Calculated properties

compound  space group  functional  difference between the lowest direct and fundamental band gaps (E_dir − Eg) in DD-r2SCANH [eV]
LiO6PaU  Pbcn, no. 60  DD-r²SCANH with spin-orbit coupling  0.01
BiGaO3  R3c, no. 161  DD-r²SCANH with spin-orbit coupling  0.18